Computed values

r²SCAN gives Sc3PtAg2 (Cmmm, no. 65) a mean Bader effective charge QB of Sc of 1.60 e, a mean Bader effective charge QB of Pt of -2.13 e and a mean Bader effective charge QB of Ag of -1.33 e. r2SCAN+rVV10 gives CsK3ZnBi2 (P63/mmc) a mean Bader effective charge QB of Cs of 0.67 e, a mean Bader effective charge QB of K of 0.74 e, a mean Bader effective charge QB of Zn of -0.09 e and a mean Bader effective charge QB of Bi of -1.40 e. r²SCAN predicts that Ni2GaGe3 (C2221) has a mean Bader effective charge QB of Ni of -0.35 e, a mean Bader effective charge QB of Ga of 0.46 e and a mean Bader effective charge QB of Ge of 0.08 e. r2SCAN+U gives Pu2ICl3 (C2/m) a mean Bader effective charge QB of Pu of 1.54 e, a mean Bader effective charge QB of I of -0.73 e and a mean Bader effective charge QB of Cl of -0.78 e.